DFT results

crystal  space group  system  functional  remark  result
hexafluorobutadiene adsorbed on α-cristobalite SiO2(101) with 2.4 OSiMe3 and 2.4 OH per nm²  -  coverage 0.61 per nm², reacted: C5H3F6 (with CH3 from the surface, on Si)  RPBE-D3//r2SCAN+rVV10  not checked against measurements; one of several forms of this termination; other products may be lower  energy of reactive adsorption from the gas phase, negative for exothermic adsorption -0.92 eV
SiHMe3 adsorbed on hydroxylated monoclinic HfO2(-111), with 2.3 terminal OH and 2.3 bridging OH per nm²  -  coverage 0.76 per nm², intact  r2SCAN+rVV10  -  surface deformation energy 0.08 eV; adsorbate distortion energy 0.07 eV; interaction energy of adsorbate and substrate frozen in their adsorbed geometries -0.95 eV; ΔE_c,nl on adsorption (nonlocal dispersion term) -0.37 eV
bcc Mo(110) / Zr-terminated CrB-type ZrSi(010) junction  -  listed from the bottom up, matched at 12:6 surface cells, strained by up to 1.7%, close-packed rows parallel  DFT (r2SCAN)  an idealized interface  bottom Mo net Bader charge per unit interface area -1.1 e/nm²; upper-ZrSi net Bader charge per unit area 1.1 e/nm²
diplatinum silicide  I4/mmm, #139  nitrogen displaced off-center from the silicon lattice site  RPBE + defect scattering theory  not checked against measurements; spin-orbit coupling would change it  isotropic average of the dilute-limit defect resistivity per at.% 12.1 μΩ cm per at.%